Simulation summary

When transfer of CH₂CHCH₂ from adsorbed Al(CH₂CHCH₂) to the Al/Ni-terminated NiAl(110) surface, leaving Al* is calculated with harmonic transition-state theory on RPBE//rev-vdW-DF2 (remark: the saddle has no imaginary mode on a rigid slab), the decadic logarithm of the forward rate coefficient in s⁻¹ at 200 °C is -5.7, the decadic logarithm of the forward rate coefficient in s⁻¹ at 300 °C is -2.7, the decadic logarithm of the forward rate coefficient in s⁻¹ at 400 °C is -0.6 and the log10 of the reverse rate coefficient in s⁻¹ per surface site at 300 °C, for unit coverages of the reacting species is 8.4. We ran rev-vdW-DF2 on the band of the antisymmetric Mo-F stretch of F bonded to Mo (mixed with the motion of the slab's own bonds; wag of NH2 bonded to Si; one mode per cell) at the reacting site after the step N-H* + MoF6 → N-MoF5* + HF on β-Si₃N₄(0001) with NH₂ and NH coverages of 6.0 and 6.0 nm⁻² (in-plane cell area of 1.5 nm²) (remark: such values missed their lab check in r2SCAN+rVV10; the product may have lower forms; less sure, as it couples to atoms that were held) and found that its harm. freq. is 593 cm⁻¹. When V_N defect in the interface region of Si₃N₄ on Si(111) (1.2 Å from interface 2 in a-Si₃N₄, coordinated by 3 Si) is calculated with TASK (remark: one site in one model; the same calculation in HSE06 missed its lab check), the U_eff = E(q+1) + E(q−1) − 2E(q) at q = 0 is 0.67 eV. When cleavage of the MnCl(CO)–CO bond in gas-phase MnCl(CO)₂ is calculated with ωB97M-V//ωB97X-D3(BJ) (remark: not checked against measurements), the bond strength (BDE, 0 K) is 0.61 eV. We ran r²SCAN on HSE06 geometries on the Cu_Si defect in Si (+1 charge state, spin-1, near-C_3v symmetry) (remark: the ground state is unsure) and found that its summed spin population Σρ(Cu) is 0.34 electrons and its summed spin population Σρ(Si) is 1.66 electrons. When gaseous InF3(thf)⁻ (doublet, in loosely held pieces, anion of: trifluoro(tetrahydrofuran)indium) is calculated with ωB97X-D3(BJ), the ZPE is 3.363 eV. We ran r²SCAN + Boltzmann transport with electron-phonon scattering on rock-salt ScP [Fm-3m] (remark: this method missed its lab check on Hall coefficients for a constant mean free path; may not be converged; the functionals disagree on the Hall coefficient's sign) and found that its ordinary Hall effect (OHE) coefficient at 295 K (weak field, negative for electrons) is -1.32 ×10⁻¹⁰ m³/C and its lattice-scattering-limited Hall mobility at 295 K is 8.4 cm2/V·s. We ran ωB97M-V/C-PCM//B3LYP-D4 on the scission by HF(aq) with HCl(aq) of the Si–N bond in the Si(NHSiH₃)₂(OH)-NHSiH₃ cluster model of SiN_x (extra explicit H2O: 3, etchant: 1 mol/L, preassociated, mechanism: associative) (remark: this method missed its lab check; in ωB97M-V/SMD it lies below a neighboring minimum, so is no barrier from that side) and found that its Gibbs free energy of the second transition state (H transfer) relative to the separated reactants at 25 °C is -18.3 kJ/mol. We ran PBEsol (partly with r²SCAN force constants) + T-matrix and Boltzmann transport on the P_Ga defect in monoclinic Ga₂O₃ (Ga tetrahedral site, q = +2, defect density 1e20 cm⁻³, without phonon–carrier scattering, orientation-averaged) (remark: the same calculation in r2SCAN missed its lab check on dopants that give free carriers; the defect's scattering is probably a little low) and found that its lattice thermal conductivity κ_L at 300 K including only the force-constant perturbation of the defect is 14.4 W/m-K. When an O atom (neighbours Ga at 1.84 Å (which has 3 O), Ga at 1.87 Å (4 O), In at 2.34 Å (5 O); 2.59 Å from the defect) at an O vacancy holding two H (charge 0; as two H on metals; the missing O was bonded to 2 In, 1 Ga and 1 Zn; nearest metals In at 2.0 Å, Ga at 2.3 Å, In at 2.5 Å, Zn at 2.5 Å and Zn at 3.4 Å) in low-density amorphous InGaZnO₄ (4.75 g/cm³) is calculated with LAK ΔSCF on r²SCAN geometries (remark: not checked against measurements; a learned potential made the glass), the O 1s XPS binding energy shift vs. the mean over O atoms in the defect-free film is 0.11 eV. When a single gas-phase pair of neutral Cl and Kr atoms (pair potential normalized to the Coulomb repulsion of the bare nuclei, lowest electronic state obtained) is calculated with scalar-relativistic r²SCAN (remark: not checked against measurements), the φ(r = 1.1 Å) is 0.0104, the φ(r = 1.2 Å) is 0.00754, the φ(r = 1.3 Å) is 0.00551, the φ(r = 1.4 Å) is 0.00409, the φ(r = 1.5 Å) is 0.00311 and the φ(r = 1.6 Å) is 0.00232. We ran harmonic transition-state theory on RPBE//rev-vdW-DF2 on the splitting of adsorbed Al(N(CH₃)₂)Cl₂ into surface-bound Al(N(CH₃)₂)Cl and one chlorine adatom on the Al/Sc-terminated (111) face of Al₃Sc and found that its decadic logarithm of the forward rate coefficient in s⁻¹ at 200 °C is 10.3, its decadic logarithm of the forward rate coefficient in s⁻¹ at 300 °C is 10.8, its decadic logarithm of the forward rate coefficient in s⁻¹ at 400 °C is 11.2, its log10 of the reverse rate coefficient in s⁻¹ per surface site at 300 °C, for unit coverages of the reacting species is 8.8 and its log10 of the reaction probability per gas-surface collision at 300 °C is -0.8.